DFT (r2SCAN) gives ordered Sn$_{0.4}$Ge$_{0.6}$S in Immm, No. 71 a density of 4.734 g cm⁻³, an average nearest-neighbor distance of 2.726 Å, a unit-cell edge length a of 3.910 Å, a unit-cell parameter b of 5.578 Å, a c lattice constant of 19.80 Å and a ⟨d⟩ from the S site to its 6 NNs of 2.786 Å.

hybrid DFT (HSE06) gives Co$_7$W in Fm$\bar{3}$m, No. 225 (+2% equibiaxial strain in (001), other strain components zero) a net spin moment of 1.60 μ_B/atom.